| crystal | system | theory | remark | ΔE relative to wurtzite [meV per formula unit] |
|---|---|---|---|---|
| Ce-doped layered hexagonal Zn0.67Mg0.33O with charge-compensating cation vacancies (Ce on 2.08%, vacancies on 2.08% of cation sites), layers held flat | fully relaxed, single Zn30Mg16CeO48 SQS | DFT (PBEsol) | not checked against measurements | 53.2 |